{"compound": "a rearranged form of fluorinated wurtzite ZnO(10-10), with F, after adsorbing 1.5 HF per nm²", "system": "1.34 nm² cell", "method": "r2SCAN+rVV10", "remark": "a rebuilt layer, which a real surface needn't reach; from a provisional projection", "mean F-Zn ICOHP (added F bonded to 2 Zn) [eV]": -1.78, "mean F-Zn bond order ICOBI (added F bonded to 2 Zn)": 0.20}